Task: estimate the DD-RSH-CAM result for Mo on Al's site in luzonite Ga3AlAs4 in P-43m (an ordered alloy).
Answer: Mo–As nearest-neighbour bond length for charge +1 2.46 Å, Mo off-site displacement, q = +1 0.02 Å, Mo–As nearest-neighbour bond length for charge 0 2.49 Å, Mo off-site displacement, q = 0 0.15 Å, Mo–As nearest-neighbour bond length for charge -1 2.52 Å and Mo off-site displacement, q = -1 0.05 Å

Task: estimate the DD-RSH-CAM result for the Mo$_{\mathrm{Al}}$ defect in ordered AlSb$_{0.5}$As$_{0.5}$ in P$\bar{4}$m2 (alloy with ordered site occupancies).
Answer: Mo–As nearest-neighbour bond length for charge +1 2.49 Å, Mo off-site displacement, q = +1 0.12 Å, Mo–As nearest-neighbour bond length for charge 0 2.53 Å, Mo off-site displacement, q = 0 0.31 Å, Mo–As nearest-neighbour bond length for charge -1 2.57 Å and Mo off-site displacement, q = -1 0.22 Å